Computed values

r2SCAN predicts that the (105) tetragonal Ba₂Zn₃As₂O₂ surface (space group I4/mmm) has an ionization potential of 3.4 eV.

r2SCAN with HSE06 band edges gives Ti₅Si₃ in contact with Ge(111) an electron barrier of 0.532 eV and a hole barrier of 0.121 eV.

r2SCAN+rVV10 with HSE06 band edges gives a WSe₂/HgI₂ van der Waals heterostructure an electron barrier from the lower sheet into the upper of 0.349 eV.

r2SCAN+rVV10 predicts that the CuAu₃(110)/Ba₃P₄(010) interface, fit 3 has a shortest distance across of 2.26 Å and an interface dipole of 1.99 eV.